With HSE06 ΔSCF on r²SCAN+rVV10 geometries, we obtain for a surface O atom (bonded to Al, and to W of the adsorbate; level with the adsorbate-free surface's top heavy atom) beside intact adsorbed WF6 on AlN(10-10), with one OH on each top Al and one H on each top N (coverage 1.08 per nm²) (remark: its lab check passed, but had no case like this; the surface is metastable, as it has a lower form; partly dissociated, with a bond stretched by over 18%; at best metastable, as a reacted form is lower; a bond of the surface opens) a core-level O 1s binding energy (from the vacuum level of the adsorbate-free surface, calibrated to one measured line) of 536.58 eV.
Calculations on the surface reaction H<sub>2</sub>O_ads → OH_ads + H_ads on Ir(211) with 1.8 × 10¹⁴ cm⁻² of preadsorbed CH<sub>2</sub>CHCH<sub>2</sub> (A = 1.09 nm²) with optB88-vdW//rev-vdW-DF2 (remark: the same calculation in rev-vdW-DF2 missed its lab check on clean surfaces' barriers; any barrier to entering the layer is left out) yield an energy of the transition state relative to the gas-phase reactant of -0.09 eV.